Computed values

According to MS-B86bl, Si_{Al} (11-fold site) in monoclinic CrPt2Al4 (space group C2/m, no. 12) (1 out of 24) (remark: doubtful: it includes the strain energy of another functional's geometry) has a ΔE_sub of 1.01 eV.